Simulation summary

Ag2AuVSe4 in P-42m was studied in DFT-PBEsol, where its hole effective mass (harmonic mean over directions) equals 0.490 m_0 and its maximum zone-centre phonon frequency ω_max of the modelled cell equals 299.3 cm⁻¹. Cs2RbCr3Se6 in Cm was studied in DFT-PBEsol (remark: doubtful: two programs disagree under PBEsol), where its hole effective mass (harmonic mean over directions) equals 1.613 m_0. ordered Sr2Mg0.5Zn0.5Sb0.5As1.5 in No. 8 was studied in DFT-PBEsol, where its hole effective mass (harmonic mean over directions) equals 0.273 m_0 and its energy of mixing ΔE_mix (reference states: Sr4MgZnSb4 and Sr4MgZnAs4, both in space group Cm) equals 6.543 meV per atom. An isolated sheet of InGaSe3 in No. 36 (2-layer slab) was studied in r2SCAN+D3(BJ) (remark: doubtful), where its hole effective mass (harmonic mean over directions) equals 0.617 m_0. Within DFT-PBEsol, BaPdO3 in No. 186 (remark: doubtful) is found to have a hole effective mass (harmonic mean over directions) of 3.163 m_0. Within DFT-PBEsol, CaSn2Te3 in P-3m1 is found to have a hole effective mass (harmonic mean over directions) of 0.120 m_0, a Hill-averaged shear modulus GH of 26.23 GPa, a VRH Young's modulus of 65.75 GPa, a single-crystal elastic constant C11 of 76.85 GPa and a single-crystal elastic constant C12 of 20.74 GPa. SrAg2Te2 in No. 15 was studied in DFT-r2SCAN, where its hole effective mass (harmonic mean over directions) equals 0.463 m_0. Ba3In2O4S2 in I4/mmm was studied in optPBE-vdW, where its hole effective mass (harmonic mean over directions) equals 0.531 m_0. SrGa2O4 in Fd-3m was studied in DFT-PBEsol, where its hole effective mass (harmonic mean over directions) equals 2.638 m_0, its Hill-averaged shear modulus GH equals 27.13 GPa, its VRH Young's modulus equals 76.65 GPa, its single-crystal elastic constant C11 equals 156.1 GPa, its single-crystal elastic constant C12 equals 141.3 GPa and its single-crystal elastic constant C44 equals 59.64 GPa. Within r2SCAN+SOC, ordered Mg0.4Cd0.6Se0.4Te0.6 in No. 8 is found to have a hole effective mass (harmonic mean over directions) of 0.311 m_0. FrAgS in Cmcm was studied in r2SCAN+rVV10, where its hole effective mass (harmonic mean over directions) equals 1.068 m_0. KAlS2 in C2/c was studied in PBEsol+D3(BJ), where its hole effective mass (harmonic mean over directions) equals 1.121 m_0.